Calculated properties

Nb₁₄PtRu (space group Cmmm), neutral Nb vacancy (V_Nb) (site 2 of 6), 32-atom cell by r2SCAN+SOC → DOS within ~0.4 eV of E_F 0.895 states/eV per atom
Ir₃Ni₅ (space group Cmmm), neutral Ni vacancy (V_Ni) (site 2 of 3), 32-atom cell by HSE12 → DOS within ~0.4 eV of E_F 0.655 states/eV per atom
Co₂TiV₁₃ (space group Cm), close pair by hybrid DFT (HSE06) → DOS within ~0.4 eV of E_F 0.857 states/eV per atom
HfSi2 (space group C2/c), Al substituting for Hf, 1 in 10 by DFT (r2SCAN) → DOS within ~0.4 eV of E_F 0.259 states/eV per atom
Co₁₂Ir₁₁NiW₈ (space group Cmm2) by DFT (r2SCAN) → DOS within ~0.4 eV of E_F 0.544 states/eV per atom, spin polarization near the Fermi level 8.28 %, largest local spin magnetic moment μ_spin 1.481 μ_B
SeTa₂, nanosheet by DFT (LDA) → DOS within ~0.4 eV of E_F 0.627 states/eV per atom
IrRu₇Si₈ (space group Fmmm) by TASK (remark: doubtful) → DOS within ~0.4 eV of E_F 0.409 states/eV per atom
Nb2VPd9 (space group P4/mmm) by DFT-PBEsol → DOS within ~0.4 eV of E_F 0.948 states/eV per atom, spin polarization near the Fermi level 48.01 %, largest local spin magnetic moment μ_spin 2.125 μ_B
ZnCdGePbAs4 (space group C2) by v2-sregTM → DOS within ~0.4 eV of E_F 0.164 states/eV per atom
Ag₂BaCaZn₂ (space group C2/m), Mg-on-Ca substitution (Mg_Ca), 1 in 4 by vdW-DF-C09 → DOS within ~0.4 eV of E_F 0.574 states/eV per atom
N₂NbY (space group Pnma) by AM05 → DOS within ~0.4 eV of E_F 0.270 states/eV per atom
Br₂Cl₄Rb₂V (space group I4/mmm), Sr-on-Rb substitution (Sr_Rb), 1 in 8 by DFT (r2SCAN) → DOS within ~0.4 eV of E_F 0.218 states/eV per atom, spin polarization near the Fermi level 99.82 %, total spin magnetic moment of the cell 5 μ_B, largest local spin magnetic moment μ_spin 1.415 μ_B
CoInSc₃ (space group P6₃/mmc), Ni-on-Co substitution (Ni_Co), 1 in 6 by DFT (LDA) → DOS within ~0.4 eV of E_F 0.890 states/eV per atom
CaAl3Ge (space group P1) by HSE12 → DOS within ~0.4 eV of E_F 0.350 states/eV per atom
Ca₃CoIn₃Sn₂ (space group P6̄2m) by SCAN+rVV10 → DOS within ~0.4 eV of E_F 0.473 states/eV per atom
Al₄SiSr₂Zn₃ (space group P4̄m2) by WC → DOS within ~0.4 eV of E_F 0.320 states/eV per atom
HfAgGe2 (space group P4/nmm), Al substituting for Ge (next to 4 Ge and 4 Hf), 1 in 16 by DFT-PBEsol → DOS within ~0.4 eV of E_F 0.404 states/eV per atom
Si₂Zr (space group C2/c), vanadium-on-Zr substitution, 1 in 10 by SCAN+rVV10 → DOS within ~0.4 eV of E_F 0.310 states/eV per atom
CuGeNi₆ (space group P6̄m2), neutral Ni vacancy (V_Ni) (site 2 of 2), 24-atom cell by DFT-PBEsol → DOS within ~0.4 eV of E_F 1.298 states/eV per atom, spin polarization near the Fermi level -23.91 %, largest local spin magnetic moment μ_spin 0.293 μ_B
Co₅NbNiTa (space group P4/mmm) by BEEF-vdW (remark: doubtful: a missing or small moment may come from starting with too little spin, or none) → DOS within ~0.4 eV of E_F 0.940 states/eV per atom
AgAl₇ (space group Fm3̄m), Pd-on-Ag substitution (Pd_Ag), 1 in 4 by WC → DOS within ~0.4 eV of E_F 0.368 states/eV per atom
B₄Ti₃ (space group C2/m), Ga-on-B substitution (Ga_B) (3-fold site), 1 in 20 by r2SCAN+rVV10 → DOS within ~0.4 eV of E_F 0.358 states/eV per atom
1T'-TaTe₂, La-on-Ta substitution (La_Ta) (site 2 of 2), 5.56% La by r2SCAN+D3(BJ)-ATM+SOC (remark: doubtful: the cells may differ in a second way, such as a distortion that only some of them made, so their differences needn't come from the stated change) → DOS within ~0.4 eV of E_F 0.409 states/eV per atom
Ti2NbRu6Al3 (space group C2/m), neutral Ru vacancy (next to 4 Al, 1 Nb and 3 Ti), 24-atom cell by DFT-PBEsol → DOS within ~0.4 eV of E_F 0.645 states/eV per atom
In8P3Sb5 (space group P4mm), S substituting for P (site 1 of 3), 1 in 6 by r2SCAN+SOC → DOS within ~0.4 eV of E_F 0.362 states/eV per atom
V2PdAgS4 (space group P-3m1), neutral Pd-on-Ag antisite, 32-atom cell by DFT-PBEsol → DOS within ~0.4 eV of E_F 0.465 states/eV per atom
NbS₈Ta₂W (space group Pmm2), As-on-S substitution (As_S) (site 4 of 4), 1 in 32 by r2SCAN+D3(BJ)+SOC → DOS within ~0.4 eV of E_F 0.501 states/eV per atom
CGe₂Si (space group Pm), neutral Ge vacancy (V_Ge) (site 2 of 6), 24-atom cell by r2SCAN+D3(BJ)+SOC → DOS within ~0.4 eV of E_F 0.136 states/eV per atom
Cu₂Pt₉Ta (space group P4/mmm) by DFT-PBEsol → DOS within ~0.4 eV of E_F 0.874 states/eV per atom
CuIn₃Ni (space group P3m1), Pb-on-In substitution (Pb_In) (next to 3 Cu, 6 In and 2 Ni), 1 in 18 by DFT-PBEsol → DOS within ~0.4 eV of E_F 0.292 states/eV per atom
Fe₃Mn₃Ni (space group R3m), neutral Fe vacancy (V_Fe) (next to 6 Fe, 5 Mn and 3 Ni), 28-atom cell by hybrid DFT (HSE06) → DOS within ~0.4 eV of E_F 0.332 states/eV per atom, spin polarization near the Fermi level -36.41 %, largest local spin magnetic moment μ_spin 3.987 μ_B
NbO (space group Pm3̄m), W-on-Nb substitution (W_Nb), 4.17% W by HISS → DOS within ~0.4 eV of E_F 0.238 states/eV per atom